With HSE06 hybrid DFT, we obtain for the (10-10) surface of BaCaF2 in R-3m (11.3 Å film) (remark: doubtful: it includes the strain energy of another functional's geometry) a γ_surf of 0.48 J m⁻².

With GGA-PBEsol, we obtain for the (110) surface of HfNb2Mo in P4/mmm (4.6 Å film) a γ_surf of 2.29 J m⁻².

Calculations on the HfTaNiSi2 (0 1 0) surface in #12 (d_slab = 3.8 Å) with GGA-PBEsol yield a γ_surf of 2.54 J m⁻².

With HSE06 hybrid DFT, we obtain for the Ta6Nb (10-11) surface in #148 (d_slab = 8.2 Å) (remark: doubtful: it includes the strain energy of another functional's geometry) a γ_surf of 2.84 J m⁻².

Calculations on the IrAl6Si2 (10-10) surface in #189 (d_slab = 17.3 Å) with mBEEF (remark: doubtful: it includes the strain energy of another functional's geometry) yield a γ_surf of 0.83 J m⁻².

With r2SCAN+SOC, we obtain for the (001) surface of Pd8AuIn2 in Immm (18.0 Å film) (remark: doubtful: it includes the strain energy of another functional's geometry) a γ_surf of 1.51 J m⁻².

With PET-OMAD-S (machine-learned potential), we obtain for the Y2Pd2In (1 0 0) surface in #127 (d_slab = 7.7 Å) a γ_surf of 1.29 J m⁻².

Calculations on the CaVB4 (11-20) surface in #191 (d_slab = 9.1 Å) with BEEF-vdW (remark: doubtful: it includes the strain energy of another functional's geometry) yield a γ_surf of 2.15 J m⁻².

Calculations on the ScPdNiGa (1 1 0) surface in #216 (d_slab = 4.3 Å) with r2SCAN meta-GGA yield a γ_surf of 1.26 J m⁻².

With GGA-PBEsol, we obtain for the TiAuZn2 (1 1 0) surface in #216 (d_slab = 6.6 Å) a γ_surf of 1.49 J m⁻².

With HSE06 hybrid DFT, we obtain for the β-RbCrCl3 (1 0 0) surface in #12 (d_slab = 18.0 Å) (remark: not the ground state) a γ_surf of 0.11 J m⁻².

With optB88-vdW, we obtain for the La3Ni3Ge2 (1 1 0) surface in #63 (d_slab = 7.8 Å) (remark: doubtful: it includes the strain energy of another functional's geometry) a γ_surf of 1.34 J m⁻².

With DFT-LDA, we obtain for the Ba2Zr3O8 (1 1 0) surface in #12 (d_slab = 17.2 Å) (remark: doubtful: it includes the strain energy of another functional's geometry) a γ_surf of 0.98 J m⁻².

With MACE-MPA-0 (machine-learned potential), we obtain for the Hf2Zr3N4 (10-11) surface in #164 (d_slab = 8.2 Å) a γ_surf of 2.06 J m⁻².

With r2SCAN meta-GGA, we obtain for the YAsSe (0 1 0) surface in #62 (d_slab = 7.7 Å) a γ_surf of 0.87 J m⁻².

Calculations on the YWN3 (0 1 0) surface in #26 (d_slab = 17.7 Å) with GGA-PBEsol yield a γ_surf of 1.08 J m⁻².

With PET-MAD-S 1.6 (machine-learned potential), we obtain for the TaSn2 (1 0 0) surface in #70 (d_slab = 7.0 Å) a γ_surf of 1.43 J m⁻².

Calculations on the Y4Ga2O (1 0 0) surface in #139 (d_slab = 4.5 Å) with r2SCAN+D3(BJ) (remark: doubtful: the cells may differ in a second way, such as a distortion that only some of them made, so their differences needn't come from the stated change) yield a γ_surf of 1.21 J m⁻².

Calculations on the WCo2Pt (1 0 0) surface in #119 (d_slab = 9.1 Å) with r2SCAN meta-GGA yield a γ_surf of 2.93 J m⁻².

With GGA-PBEsol, we obtain for the Hg3Zn2SeTe4 (0 1 0) surface in #44 (d_slab = 4.4 Å) a γ_surf of 0.20 J m⁻².

Calculations on the BaSn2Te3 (1 1 0) surface in #26 (d_slab = 8.2 Å) with DFT-LDA (remark: doubtful: it includes the strain energy of another functional's geometry) yield a γ_surf of 0.52 J m⁻².

With GGA-PBEsol, we obtain for the (10-11) surface of VSn in P6/mmm (7.6 Å film) a γ_surf of 1.81 J m⁻².

With r2SCAN meta-GGA, we obtain for the (11-20) surface of BaSrCu2Si2 in P-3m1 (8.2 Å film) a γ_surf of 0.91 J m⁻².

Calculations on the (001) surface of Hf2Pt3 in I4/mmm (14.6 Å film) with PET-OMAD-S (machine-learned potential) yield a γ_surf of 1.95 J m⁻².